Compound  Space group  Theory  Directional maximum of static d_SHG for like polarizations [pm/V]  Static Kurtz–Perry coefficient dKP [pm/V]
V₂Ta₂SrO₁₁  Cm  r²SCAN, static, by perturbation theory  4.29  2.19
AlCsH₅As₃O₁₂  Cc  r²SCAN, static, by perturbation theory  0.33  0.24
ZnAg₂Br₃Cl  Pmn2₁  r²SCAN, static, by perturbation theory  1.06  0.71
Sr3CaNb2O9  P-3c1  the static χ⁽²⁾, static, by perturbation theory  0.00  0.00
NaSr4Nb3O12  R-3  the static χ⁽²⁾, static, by perturbation theory  0.00  0.00
Ta₂ZnSr₃O₉  P3̄m1  the static χ⁽²⁾, static, by perturbation theory  0.00  0.00